Calculated properties

crystal  space group  case  method  mean distance from Te to its 6 nearest neighbours [Å]  mean distance from Se to its 6 nearest neighbours [Å]
ordered PbSnSTe₀.₅Se₀.₅  Pm, no. 6  SL with (m, n) = (3, 3)  PBEsol  3.133  3.028